DFT results

Within HISS, Cu2MgSiSe2Te2 (Fmm2) is found to have a calculated electronic band gap of 1.95 eV.
Within hybrid DFT (HSE06), Y4Hf3ZrBi4 (C2/m) is found to have a DOS near E_F (about ±0.4 eV) of 0.758 states/eV per atom.
Cs5Rb3Te4 (Pm) was studied in DFT (r2SCAN), where its mean Cs–neighbor distance (4 nearest neighbors) equals 3.909 Å and its mean Rb–neighbor distance (4 nearest neighbors) equals 3.755 Å.
MgScGe2 (P4/mmm) was studied in AM05, where its V/N equals 18.3 Å³ per atom.
Within hybrid DFT (HSE06), RbK2Cl3 (P-3m1) is found to have a formation energy of -2.06 eV/atom.
NaPSe3 (C2/m) was studied in HLE17, where its harmonic mean of the directional hole effective masses equals 0.985 m_0.
Within r2SCAN+rVV10, V4Ni (C2/m) is found to have a DOS near E_F (about ±0.2 eV) of 1.026 states/eV per atom.
Within r2SCAN+D3(BJ), germanium tetrachloride (C2/c) (under an applied pressure of 3 GPa) is found to have a softest optical mode frequency at q = 0 (negative if unstable) of 58.52 cm-1.
TaNi4 (I4/m) was studied in DFT (r2SCAN), where its V/N equals 11.7 Å³ per atom.
Within DFT-PBEsol, rutile ruthenium dioxide (remark: doubtful: the average over energy may be far from the value at the Fermi level itself, and can even change the other way) is found to have a DOS near E_F (about ±0.2 eV) of 0.587 states/eV per atom.
Within DFT (LDA), MgIn2GeN4 (I-42m) (under biaxial strain of -1.5% in the (100) plane, other dimensions fixed) is found to have a strain energy per atom of 6.807 meV per atom and a direction-averaged in-plane stress σ_ip (positive for tension) of -5.350 GPa.
Ca2Ag3Au3Ga4 (Imm2) was studied in PET-MAD-S 1.6 (machine-learned potential), where its isotropic aggregate V_S equals 1.899 km s⁻¹ and its Θ_D (elastic) equals 235.3 K.
La4Mg3Ga (R-3m) was studied in MACE-MPA-0 (machine-learned potential) (remark: without LO-TO splitting), where its top zone-centre optical mode equals 196 cm-1.
Within DFT-PBEsol, LiCu2Ge (Fm-3m) (in the unit cell of LiAg2Ge) is found to have a calculated electronic band gap of 0.00 eV.
HfAgPtZn (I-4m2) was studied in HISS+SOC, where its calculated electronic band gap equals 0.00 eV.
Within PBEsol+DMFT, Mo4CuGa (I422) (in the unit cell of Ta4CuGa) is found to have a highest long-lived on-site d-electron moment in the paramagnetic (PM) phase of 0.109 Bohr magnetons, a max. instantaneous d moment of 1.806 Bohr magnetons and a quasiparticle mass renormalisation of 1.149.
CdNbCu4 (F-43m) was studied in vdW-DF-cx, where its V/N equals 13.7 Å³ per atom.
ZrTi2N (Cmmm) was studied in DFT-PBEsol, where its DOS near E_F (about ±0.2 eV) equals 0.446 states/eV per atom, its average v_F equals 3.619 10⁵ m/s, its isotropic shear modulus μ (Hill approximation) equals 91.49 GPa, its Young's modulus (Voigt–Reuss–Hill average) equals 227.8 GPa, its directionally averaged bare plasma frequency equals 3.562 eV and its product of resistivity and electron mean free path, averaged over directions equals 17.57 10⁻¹⁶ Ω m².
Ba2SSe (R-3m) was studied in PBEsol+SOC, where its calculated electronic band gap equals 1.77 eV.
WPd3Cu2 (P4/mmm) was studied in DFT (r2SCAN), where its c-axis resistivity–mean free path product equals 10.76 10⁻¹⁶ Ω m².
WAlO4 (Cmmm) (+1.2% (010) biaxial strain) was studied in DFT-PBEsol (remark: without LO-TO splitting), where its top zone-centre optical mode equals 840 cm-1.
B4AsP3 (P-43m) was studied in DFT (r2SCAN), where its density equals 3.614 g/cc, its average nearest-neighbor distance ⟨d_NN⟩ equals 1.982 Å, its unit cell dimension a equals 4.595 Å, its mean P–neighbor distance (4 nearest neighbors) equals 1.973 Å and its mean As–neighbor distance (4 nearest neighbors) equals 2.040 Å.
CaIn2PbI3Br3 (P1) was studied in DFT-PBEsol, where its V/N equals 38.7 Å³ per atom.
PbSn3Te3Se (Amm2) was studied in DFT-PBEsol (remark: without LO-TO splitting), where its top zone-centre optical mode equals 127 cm-1.